monoclinic magnesium metasilicate (C2/m) by PBEsol → transverse speed of sound in a polycrystal 5.047 km/s, elastic Debye temperature 773.0 K; vs experiment: MgSiO3 (enstatite, Pbca): Debye temperature 731 K (from elastic constants, from room-temperature mean sound velocity); MgSiO3 (perovskite, Pnma): transverse speed of sound 6.49 km/s (298 K, ultrasonic)